Formula  Case  Theory  Remark  r(Hf–C) for the bond being broken [Å]  Hf-C Mayer bond order (breaking bond)  r(Si–H) for the bond being broken [Å]  Si-H Mayer bond order (breaking bond)  Forming Hf–H bond length [Å]  Mayer bond order of the incipient Hf···H bond
transition state of the gas-phase reaction Hf(MeCp)2(CH3)2 + SiH(NH2)3 → HfH(MeCp)(CH3)2 + Si(NH2)3(cyclo[C(CH3)CHCHCHCH])  singlet path; second reactant: a molecular model of a hydride on nitride; surface modeled: silicon nitride  ωB97X-D3(BJ)  another of the model's groups binds in the highest saddle, which may lie too low  2.77  0.44  1.59  0.57  2.12  0.36